Calculated properties

With HSE06 on r²SCAN geometries, we obtain for an O atom (bonded to 3 In and 1 Zn at 1.99 to 2.24 Å) in amorphous 3:1:1 indium-gallium-zinc oxide (defect-free, quenched sample 1) (remark: such values missed their lab check; a learned potential made the glass) a C_Q (e²qQ/h) of ¹⁷O of 2.84 MHz.
With DFT-r2SCAN, we obtain for an O atom (bonded to 1 In, 2 Ga and 1 Zn at 1.90 to 2.19 Å) in low-density amorphous InGaZnO4 (5.53 g/cm³) (defect-free, quenched sample 2) (remark: such values missed their lab check; a learned potential made the glass) a C_Q (e²qQ/h) of ¹⁷O of 3.28 MHz and a η (EFG) of 0.33.
With HSE06 on r²SCAN geometries, we obtain for an O atom (bonded to 1 In and 2 Ga; 3.03 Å from the defect) at an O vacancy holding one H (charge +1; as H on metal; the missing O was bonded to 3 In and 1 Ga; nearest metals In at 1.9 Å, In at 2.5 Å, In at 2.6 Å, Ga at 2.7 Å and Zn at 3.0 Å) in amorphous 1:2:1 indium-gallium-zinc oxide (remark: such values missed their lab check; a learned potential made the glass; includes a lasting rearrangement of the glass) a C_Q (e²qQ/h) of ¹⁷O of 5.81 MHz.
With DFT-r2SCAN, we obtain for an O atom (bonded to 3 Ga; 3.95 Å from the defect) at interstitial H (charge -1; as a hydroxyl; nearest metals Zn at 2.6 Å, Zn at 2.6 Å, Zn at 2.6 Å, Zn at 2.7 Å and Zn at 2.7 Å) in a-Ga-Zn-O (cation ratio Ga:Zn = 2:1) (remark: such values missed their lab check; a learned potential made the glass; metals trap two of the electrons, and in HSE06 such forms are almost never as stable as charge +1; includes a lasting rearrangement of the glass) a C_Q (e²qQ/h) of ¹⁷O of 4.64 MHz and a η (EFG) of 0.34.